Simulation summary

[PBEsol+SOC] Sr2Ag2CoO2S2 (space group I4/mmm): density of states within about 0.2 eV of the Fermi level = 0.445 states/eV per atom, largest spin moment on one atom = 1.942 μB, largest orbital moment on one atom, in size = 0.103 μB
[DFT-PBEsol] CoPt8 (space group I4/mmm), +0.75% biaxial strain in the (001) plane: volume = 14.7 Å³ per atom